DFT results

Crystal  Symmetry  Theory  Result  lab value
zinc monoselenide  -  PBEsol, quasi-harmonic to first order  mean linear thermal expansion at 300 K by PBEsol 7.4 10⁻⁶/K; mean linear thermal expansion from 300 to 1000 K by PBEsol 8.0 10⁻⁶/K; mean Grüneisen parameter at 300 K by PBEsol 0.82; thermal pressure coefficient at 300 K by PBEsol 1.43 MPa/K  linear thermal expansion coefficient 7.7 10⁻⁶/K (Kodak Irtran 4), Grüneisen parameter 0.75 (high-temperature value, thermal expansion)
Zr3C2  C2/m  PBEsol, quasi-harmonic to first order  mean linear thermal expansion at 300 K by PBEsol 5.1 10⁻⁶/K; mean linear thermal expansion from 300 to 1000 K by PBEsol 6.0 10⁻⁶/K; mean Grüneisen parameter at 300 K by PBEsol 1.14; thermal pressure coefficient at 300 K by PBEsol 2.47 MPa/K  -
ThPtSi  No. 109  PBEsol, quasi-harmonic to first order  mean linear thermal expansion at 300 K by PBEsol 7.6 10⁻⁶/K; mean linear thermal expansion from 300 to 1000 K by PBEsol 8.0 10⁻⁶/K; mean Grüneisen parameter at 300 K by PBEsol 1.79; thermal pressure coefficient at 300 K by PBEsol 3.40 MPa/K  -
PaTaTc₂  No. 225  PBEsol, quasi-harmonic to first order  mean linear thermal expansion at 300 K by PBEsol 6.0 10⁻⁶/K; mean linear thermal expansion from 300 to 1000 K by PBEsol 6.1 10⁻⁶/K; mean Grüneisen parameter at 300 K by PBEsol 1.60  -
Fe₄ZnB₄  No. 71  PBEsol, quasi-harmonic to first order  mean linear thermal expansion at 300 K by PBEsol 8.5 10⁻⁶/K; mean linear thermal expansion from 300 to 1000 K by PBEsol 10.0 10⁻⁶/K; mean Grüneisen parameter at 300 K by PBEsol 1.54; thermal pressure coefficient at 300 K by PBEsol 5.73 MPa/K  -
Mg₂Zn₂Mo₅N₉  No. 160  PBEsol, quasi-harmonic to first order  mean linear thermal expansion at 300 K by PBEsol 6.1 10⁻⁶/K; mean linear thermal expansion from 300 to 1000 K by PBEsol 7.6 10⁻⁶/K; mean Grüneisen parameter at 300 K by PBEsol 1.60; thermal pressure coefficient at 300 K by PBEsol 4.78 MPa/K  -
LuFe2B6  Immm  PBEsol, quasi-harmonic to first order  mean linear thermal expansion at 300 K by PBEsol 6.3 10⁻⁶/K; mean linear thermal expansion from 300 to 1000 K by PBEsol 8.2 10⁻⁶/K; mean Grüneisen parameter at 300 K by PBEsol 1.45; thermal pressure coefficient at 300 K by PBEsol 4.66 MPa/K  -
DyMg₄CuAg₄  No. 99  PBEsol, quasi-harmonic to first order  mean linear thermal expansion at 300 K by PBEsol 20.5 10⁻⁶/K; mean Grüneisen parameter at 300 K by PBEsol 1.94; thermal pressure coefficient at 300 K by PBEsol 4.26 MPa/K  -
MgTl  R-3m  PBEsol, quasi-harmonic to first order  mean linear thermal expansion at 300 K by PBEsol 29.2 10⁻⁶/K; mean Grüneisen parameter at 300 K by PBEsol 1.99  -
Th₂Pd₃Ge₄  No. 63  PBEsol, quasi-harmonic to first order  mean linear thermal expansion at 300 K by PBEsol 10.8 10⁻⁶/K; mean linear thermal expansion from 300 to 1000 K by PBEsol 11.3 10⁻⁶/K; mean Grüneisen parameter at 300 K by PBEsol 2.10; thermal pressure coefficient at 300 K by PBEsol 4.38 MPa/K  -
Ti₃B₄  No. 71  PBEsol, quasi-harmonic to first order  mean linear thermal expansion at 300 K by PBEsol 5.4 10⁻⁶/K; mean linear thermal expansion from 300 to 1000 K by PBEsol 7.2 10⁻⁶/K; mean Grüneisen parameter at 300 K by PBEsol 1.30  -
Ti₃Mo₂Si₃B  No. 193  PBEsol, quasi-harmonic to first order  mean linear thermal expansion at 300 K by PBEsol 6.6 10⁻⁶/K; mean linear thermal expansion from 300 to 1000 K by PBEsol 7.5 10⁻⁶/K; mean Grüneisen parameter at 300 K by PBEsol 1.51; thermal pressure coefficient at 300 K by PBEsol 3.94 MPa/K  -